Task: estimate the GGA-PBEsol result for Ag1 Hf1 Ta1 (P4/nmm, #129).
Answer: calculated E<sub>g</sub> 0.00 eV

Task: estimate the HISS result for In6 S2 Se3 Te1 (Cm, #8).
Answer: calculated E<sub>g</sub> 1.59 eV

Task: estimate the HISS result for Na2 Se4 Ta1 V1 (P-6m2, #187) (remark: doubtful: the gap is so narrow that the bands may be crossed or inverted).
Answer: calculated E<sub>g</sub> 0.08 eV

Task: estimate the HSE result for Ba1 Cu2 In1 (R-3m, #166).
Answer: calculated E<sub>g</sub> 0.00 eV

Q: What does BEEF-vdW give for Ca1 La2 Mg1(110) surface (P4mm, #99) (film 13.0 angstroms in thickness)?
A: The calculated E<sub>g</sub> is 0.00 eV.

Task: estimate the r²SCAN result for Cr1 V5(10-10) surface (P6<sub>3</sub>/mmc, #194) (film 8.5 angstroms in thickness).
Answer: calculated E<sub>g</sub> 0.00 eV

Q: What does HSE give for the (100) surface of CdZn4Te5 (I-4) (14.6 Å film)?
A: The calculated E<sub>g</sub> is 1.99 eV.

Task: estimate the GGA-PBEsol result for Hg1 P2(11-20) surface (Cm, #8) (film 10.0 angstroms in thickness).
Answer: calculated E<sub>g</sub> 0.00 eV

Q: What does optB88-vdW give for As3 Nb2 P5 Ta2 (P1, #1)?
A: The calculated E<sub>g</sub> is 0.00 eV.

Q: What does GGA-PBEsol give for the (110) surface of Ru4FeGa5 (P4/mmm) (4.2 Å film)?
A: The calculated E<sub>g</sub> is 0.00 eV.

Task: estimate the r2SCAN+rVV10 result for In2 Ir1(101) surface (I4/mcm, #140) (film 10.7 angstroms in thickness).
Answer: calculated E<sub>g</sub> 0.00 eV

Task: estimate the HSE result for Ga1 Ir2 W1(110) surface (P4/mmm, #123) (film 6.0 angstroms in thickness).
Answer: calculated E<sub>g</sub> 0.00 eV

Q: What does HSE give for Mo5 Pt10 Ta1 (Immm, #71)?
A: The calculated E<sub>g</sub> is 0.00 eV.

Task: estimate the HSE result for Al4 Ga1 Pt1(110) surface (I4<sub>1</sub>/amd, #141) (film 10.5 angstroms in thickness).
Answer: calculated E<sub>g</sub> 0.00 eV

Task: estimate the r2SCAN+SOC result for Ca1 P1 Pd1 (Pmc2<sub>1</sub>, #26).
Answer: calculated E<sub>g</sub> 0.00 eV

Q: What does PBEsol+DMFT give for Co1 Rh1 Sn1 Ti1(110) surface (F-43m, #216) (film 4.4 angstroms in thickness) (remark: not the ground state)?
A: The calculated E<sub>g</sub> is 0.00 eV.